First-principles data

rVV10 predicts that monoclinic NbMo3S4Se4 [Cm] has a density of states within about 0.4 eV of the Fermi level of 0.350 states/eV per atom.

r2SCAN+rVV10 gives a neutral Au-on-Ag antisite in AuAgCuIn3 [C2/m] (36-atom cell) a density of states within about 0.4 eV of the Fermi level of 0.319 states/eV per atom.

LDA gives monoclinic In5Sn2Bi4 [P2/m] a density of states within about 0.4 eV of the Fermi level of 0.517 states/eV per atom.

LDA gives rhombohedral Nb2WB6 [R-3m] a density of states within about 0.4 eV of the Fermi level of 0.383 states/eV per atom.

GGA-PBEsol predicts that Mg_In in monoclinic Au3InBi2 [C2/m] (1 in 6) (remark: doubtful) has a density of states within about 0.4 eV of the Fermi level of 0.339 states/eV per atom.

HSE gives Mo substituting for W in WCrMn4 [F-43m] (1 in 4) a density of states within about 0.4 eV of the Fermi level of 0.876 states/eV per atom.

r2SCAN+D3(BJ)-ATM+SOC predicts that La_Sr in tetragonal SrCuIn3 [I4mm] (1 in 5) has a density of states within about 0.4 eV of the Fermi level of 0.371 states/eV per atom.

r2SCAN+rVV10 gives Zr5NO2 [C2/c] a density of states within about 0.4 eV of the Fermi level of 0.448 states/eV per atom.

HSE gives O_i (q = 0) in hexagonal Y6PtIn2 [P-62m] (27-atom cell) a density of states within about 0.4 eV of the Fermi level of 0.840 states/eV per atom.

r²SCAN predicts that Hf2Zr2Ir2CoNi [P-4m2] has a density of states within about 0.4 eV of the Fermi level of 0.680 states/eV per atom, a spin polarisation near the Fermi level of 7.45 %, a largest spin moment on one atom of 1.735 μB and an energy of mixing from HfZrIrCo and HfZrIrNi in the F-43m structure of 2.631 meV/atom.

HSE gives Al substituting for Sn in SnGe2 [I41/amd] (1 in 10) a density of states within about 0.4 eV of the Fermi level of 0.140 states/eV per atom.

r2SCAN+rVV10+SOC gives Ga_Zn in rhombohedral Ti2Pt3Zn2 [R-3m] (1 in 8) a density of states within about 0.4 eV of the Fermi level of 0.526 states/eV per atom.

v2-sregTM gives orthorhombic Y2MnGa8 [Cmmm] a density of states within about 0.4 eV of the Fermi level of 0.433 states/eV per atom, a spin polarisation near the Fermi level of -25.87 % and a largest spin moment on one atom of 1.956 μB.

MS-B86bl gives a neutral O interstitial in TaPt2S3Se3 [P3m1] (36-atom cell) a density of states within about 0.4 eV of the Fermi level of 0.154 states/eV per atom.

GGA-PBEsol predicts that V_C (q = 0) (site 8 of 8) in monoclinic W3Si5C8 [Pm] (64-atom cell) has a density of states within about 0.4 eV of the Fermi level of 0.372 states/eV per atom.

r2SCAN+D3(BJ)-ATM+SOC gives hexagonal Hf4GeC2Bi [P-6m2] a density of states within about 0.4 eV of the Fermi level of 0.407 states/eV per atom.

rSCAN predicts that orthorhombic SrAl4Ga2 [Pmm2] has a density of states within about 0.4 eV of the Fermi level of 0.277 states/eV per atom.

GGA-PBEsol gives Mo_V (site 2 of 4) in monoclinic HfTa3V4C8 [Pm] (1 in 8) a density of states within about 0.4 eV of the Fermi level of 0.415 states/eV per atom.

r2SCAN+SOC gives tetragonal Nb5Mo4Cu [P4/mmm] a density of states within about 0.4 eV of the Fermi level of 0.762 states/eV per atom.

r2SCAN+rVV10 predicts that a neutral Zn vacancy in TiNi9Zn2 [P4/mmm] (48-atom cell) has a density of states within about 0.4 eV of the Fermi level of 0.763 states/eV per atom, a spin polarisation near the Fermi level of -54.92 % and a largest spin moment on one atom of 0.608 μB.

HISS predicts that V_Y (q = 0) (12-fold site) in hexagonal Y6Ga2Al [P-62m] (27-atom cell) has a density of states within about 0.4 eV of the Fermi level of 0.894 states/eV per atom.

r²SCAN gives monoclinic Fe3Ni8 [C2/m] a density of states within about 0.4 eV of the Fermi level of 0.736 states/eV per atom, a spin polarisation near the Fermi level of -61.72 % and a largest spin moment on one atom of 3.133 μB.

r²SCAN predicts that Au4InSi [P-1] has a density of states within about 0.4 eV of the Fermi level of 0.307 states/eV per atom.

r2SCAN+SOC predicts that V_Ga (q = 0) (site 2 of 2) in orthorhombic Ba5Ga2Sb [Fmmm] (32-atom cell) has a density of states within about 0.4 eV of the Fermi level of 0.832 states/eV per atom.

LDA gives Co substituting for Ni (site 2 of 2) in TiNi3Si8 [R-3m] (1 in 12) a density of states within about 0.4 eV of the Fermi level of 0.380 states/eV per atom.

r2SCAN+SOC predicts that Ba_Sr in monoclinic Sr2CaPt7Si2 [C2/m] (1 in 6) has a density of states within about 0.4 eV of the Fermi level of 0.347 states/eV per atom.

HSE predicts that V_Hf (q = 0) (site 3 of 3) in monoclinic Hf3Ta4NbC8 [Cm] (48-atom cell) has a density of states within about 0.4 eV of the Fermi level of 0.204 states/eV per atom.

GGA-PBEsol predicts that Ta substituting for Ti (site 2 of 2) in Ti2Ir3Rh3 [P-6m2] (1 in 6) has a density of states within about 0.4 eV of the Fermi level of 0.800 states/eV per atom.

vdW-DF3-opt2 predicts that Cl_O (1-fold site) in trigonal BaYP2O8 [P-3m1] (1 in 24) has a density of states within about 0.4 eV of the Fermi level of 0.666 states/eV per atom.

r2SCAN+SOC gives Al_Ga (site 1 of 3) in tetragonal Ca4MgGa3 [P4/mmm] (1 in 12) a density of states within about 0.4 eV of the Fermi level of 0.437 states/eV per atom.

N12 gives Zr_Bi (q = 0) in hexagonal Zr6GaBi2 [P-62m] (27-atom cell) a density of states within about 0.4 eV of the Fermi level of 0.772 states/eV per atom.

GGA-PBEsol predicts that V_Pt (q = 0) in orthorhombic MnFePtNi [Imm2] (32-atom cell) has a density of states within about 0.4 eV of the Fermi level of 1.284 states/eV per atom, a spin polarisation near the Fermi level of -1.82 %, a net spin moment of the cell of 2.036 μB and a largest spin moment on one atom of 3.035 μB.